Computed values

* H2O* → OH* + H* on Mo(110) precovered with 15.2 O/nm², slab cell with a surface area of 1.12 nm²: r2SCAN+rVV10//rev-vdW-DF2 (remark: the same calculation in rev-vdW-DF2 missed its lab check on clean surfaces' barriers; the surface itself rearranges; the barrier may be too high, as the path starts above the reactants' lowest state; the layer rearranges into a higher form than its reference, and a lower one may exist) activation barrier relative to the adsorbed reactant 4.42 eV, E_a,rev (from separately adsorbed products) 3.41 eV
* H2* → 2 H* on C2H5-precovered Ru(10-15) (5.9 C2H5/nm²), slab cell with a surface area of 1.35 nm²: r2SCAN+rVV10//rev-vdW-DF2 (remark: the same calculation in rev-vdW-DF2 missed its lab check on clean surfaces' barriers; the layer rearranges into a lower form than its reference; it may split as it lands; the barrier may be too high, as the path starts above the reactants' lowest state; counts from the reactant's rearranged layer; the top may be too high, as its layer is in a higher form than the reactant's; the search may have missed a lower arrangement of the layer) activation barrier relative to the adsorbed reactant 0.63 eV
* the reaction C2H2* → CHC* + H* on Co/Si-terminated CoSi(100): rev-vdW-DF2 (remark: this method missed its lab check) activation barrier relative to the adsorbed reactant 0.79 eV, energy of the activated complex relative to the reactant in the gas phase -1.28 eV
* surface step cyclo[CH(SiI)CHCHCHCH]* → cyclo[CH(Si)CHCHCHCH]* + I* on the Ru/Si-terminated CsCl-type RuSi(110) surface: rev-vdW-DF2 (remark: this method missed its lab check; close to its periodic image, so may depend on the cell's size; the barrier may be far too high, as the path may not begin at the reactant's lowest pose; DFT didn't follow the whole path) activation barrier relative to the adsorbed reactant 0.37 eV
* SiFI2* → SiI2* + F* on the Si-terminated TaSi2(10-12) surface: rev-vdW-DF2 (remark: this method missed its lab check) activation barrier relative to the adsorbed reactant 0.57 eV
* loss of one N(CH3)2 ligand from Al(N(CH3)2)3F* to form Al(N(CH3)2)2F* + N(CH3)2* on the aluminum/iridium-terminated IrAl(110) facet: r2SCAN+rVV10//rev-vdW-DF2 (remark: the same calculation in rev-vdW-DF2 missed its lab check) activation barrier relative to the adsorbed reactant 0.58 eV
* bond scission of adsorbed CH3NC(CH3)N that gives CH3C(N)NCH2* and H* on copper (111): RPBE//rev-vdW-DF2 activation barrier relative to the adsorbed reactant 1.50 eV
* scission of surface-bound RhCl(PF3)2 into surface-bound RhCl(PF3) and PF3 on the Al/Rh termination of RhAl(110): rev-vdW-DF2 (remark: this method missed its lab check; it probably has a faster way to split; only an estimate, as no saddle converged) activation barrier relative to the adsorbed reactant 0.63 eV, energy of the activated complex relative to the reactant in the gas phase -2.44 eV
* the reaction SiBrI* → SiBr* + I* on Si-terminated HfSi(210) (axes b < c < a): r2SCAN+rVV10//rev-vdW-DF2 (remark: the same calculation in rev-vdW-DF2 missed its lab check) activation barrier relative to the adsorbed reactant 0.18 eV
* SiH3N(CH3)2* → N(CH3)2* + SiH3* on Si-terminated RhSi(011) (MnP type, lattice parameters b < a < c): r2SCAN+rVV10//rev-vdW-DF2 (remark: the same calculation in rev-vdW-DF2 missed its lab check; it probably has a faster way to split) activation barrier relative to the adsorbed reactant 0.78 eV, energy of the activated complex relative to the reactant in the gas phase -1.20 eV
* reaction Ni(acac)* → Ni(CH3C(O)CC(CH3)O)* + H* on Al/Ni-terminated NiAl(110), acac: acetylacetonate: r2SCAN+rVV10//rev-vdW-DF2 (remark: the same calculation in rev-vdW-DF2 missed its lab check; the barrier may be too low, as DFT didn't follow the whole path) activation barrier relative to the adsorbed reactant 1.26 eV
* elementary step CH3CHCH* → CH3CCH* + H* at the Ni/Si-terminated (111) surface of NiSi: r2SCAN+rVV10//rev-vdW-DF2 (remark: the same calculation in rev-vdW-DF2 missed its lab check) activation barrier relative to the adsorbed reactant 1.37 eV
* formation of Ta(HBr)(NH2)* from Ta(NH3)Br* on the N-terminated (10-11) facet of ε-phase TaN: optB88-vdW//rev-vdW-DF2 (remark: the same calculation in rev-vdW-DF2 missed its lab check) activation barrier relative to the adsorbed reactant 1.98 eV
* the reaction PtO2* → PtO* + O* on Pt(111): rev-vdW-DF2 (remark: this method missed its lab check) activation barrier relative to the adsorbed reactant 1.10 eV, energy of the activated complex relative to the reactant in the gas phase -1.90 eV
* the reaction SiH* → H* + Si* on Si-terminated tetragonal WSi2(112): r2SCAN+rVV10//rev-vdW-DF2 (remark: the same calculation in rev-vdW-DF2 missed its lab check) activation barrier relative to the adsorbed reactant 0.47 eV
* the reaction SiBrI2* → SiBrI* + I* on Si-terminated NbSi2(10-12): optB88-vdW//rev-vdW-DF2 (remark: the same calculation in rev-vdW-DF2 missed its lab check) activation barrier relative to the adsorbed reactant 0.07 eV
* the reaction (CH3)3CNH2* → CH3C(CH2)(CH3)NH2* + H* on N/Ti-terminated TiN(100): optB88-vdW//rev-vdW-DF2 (remark: the same calculation in rev-vdW-DF2 missed its lab check) activation barrier relative to the adsorbed reactant 1.42 eV, energy of the activated complex relative to the reactant in the gas phase 0.23 eV
* reaction CHC* → CH* + C* on Al/Sc-terminated Al3Sc(111) precovered with 13.8 Al per nm², slab cell with a surface area of 1.16 nm²: optB88-vdW//rev-vdW-DF2 (remark: the same calculation in rev-vdW-DF2 missed its lab check on clean surfaces' barriers; the barrier may be too high, as the path starts above the reactants' lowest state) activation barrier relative to the adsorbed reactant 0.91 eV, E_a,rev (from separately adsorbed products) 1.93 eV, change in transition-state energy from the clean surface, with both energies relative to the gas -0.25 eV
* AlHF2* → AlHF* + F* on the Al-terminated RuAl(100) surface: rev-vdW-DF2 (remark: this method missed its lab check) activation barrier relative to the adsorbed reactant 0.91 eV, energy of the activated complex relative to the reactant in the gas phase -1.52 eV
* elementary step SiClOCH(CH2N(CH3)2)(CH3)* → SiCl* + dmap* over Ni-terminated δ-Ni2Si(100) in the b < a < c setting, dmap: 1-dimethylamino-2-propoxide: r2SCAN+rVV10//rev-vdW-DF2 (remark: the same calculation in rev-vdW-DF2 missed its lab check; the barrier may be far too high, as the path may not begin at the reactant's lowest pose) activation barrier relative to the adsorbed reactant 0.99 eV
* the reaction CH3I* → CH3* + I* on Si-terminated NiSi2(111): optB88-vdW//rev-vdW-DF2 (remark: the same calculation in rev-vdW-DF2 missed its lab check) activation barrier relative to the adsorbed reactant 0.57 eV, energy of the activated complex relative to the reactant in the gas phase 0.14 eV
* bond scission of adsorbed CH3C(CH2)OH that gives CH3C(CH)OH* and H* on rhodium (211): RPBE//rev-vdW-DF2 activation barrier relative to the adsorbed reactant 0.36 eV, energy of the activated complex relative to the reactant in the gas phase -0.34 eV
* bond scission of adsorbed IrO3 that gives IrO2* and O* on iridium (211): optB88-vdW//rev-vdW-DF2 (remark: the same calculation in rev-vdW-DF2 missed its lab check) activation barrier relative to the adsorbed reactant 0.35 eV
* AlClF2* → AlF2* + Cl* on the Al-terminated Al3Ta(110) surface: RPBE//rev-vdW-DF2 activation barrier relative to the adsorbed reactant 0.65 eV, energy of the activated complex relative to the reactant in the gas phase -1.10 eV
* the reaction SiCl2OCH(CH3)2* → SiClOCH(CH3)2* + Cl* on Si-terminated C54-TiSi2(111): rev-vdW-DF2 (remark: this method missed its lab check) activation barrier relative to the adsorbed reactant 0.39 eV
* the reaction SiI2OC(CH3)(CHC(CH3)(O))* → SiIOC(CH3)(CHC(CH3)(O))* + I* on Si-terminated CoSi2(111): optB88-vdW//rev-vdW-DF2 (remark: the same calculation in rev-vdW-DF2 missed its lab check) activation barrier relative to the adsorbed reactant 0.05 eV
* CH3O* → HCHO* + H* on the Si-terminated Mo3Si(110) surface: r2SCAN+rVV10//rev-vdW-DF2 (remark: the same calculation in rev-vdW-DF2 missed its lab check) activation barrier relative to the adsorbed reactant 1.23 eV
* dissociation step *H2 → 2 *H on the (100) facet of HfN terminated by both Hf and N: RPBE//rev-vdW-DF2 (remark: the program warned about an electronic state) activation barrier relative to the adsorbed reactant 0.58 eV, energy of the activated complex relative to the reactant in the gas phase 0.63 eV
* bond scission of adsorbed BH2OH that gives BHOH* and H* on tungsten (110): RPBE//rev-vdW-DF2 activation barrier relative to the adsorbed reactant 0.17 eV, energy of the activated complex relative to the reactant in the gas phase -1.49 eV
* bond scission of adsorbed CH2NH that gives CH2N* and H* on nickel (111): RPBE//rev-vdW-DF2 activation barrier relative to the adsorbed reactant 0.73 eV, energy of the activated complex relative to the reactant in the gas phase 0.33 eV
* HCHO* → HCO* + H* on the Mo/Si-terminated (110) surface of tetragonal MoSi2: RPBE//rev-vdW-DF2 activation barrier relative to the adsorbed reactant 0.59 eV, energy of the activated complex relative to the reactant in the gas phase -0.49 eV
* hydrogen transfer from adsorbed Si2H6 to the Si-terminated TiSi(210) surface (b < c < a setting) to form adsorbed SiH3SiH2: RPBE//rev-vdW-DF2 (remark: an adsorbate has partly split; the barrier may be far too high, as the path may not begin at the reactant's lowest pose) activation barrier relative to the adsorbed reactant 0.49 eV